Formula & Space group & Method & Remark & Alloy formation energy referenced to the Fm$\bar{3}$m phases of aluminum and copper [meV per atom] \\
\hline
tetragonal AlCu & P4/mmm & PBEsol & doubtful: the cell and its end members may not have kept one structure & -163.2 \\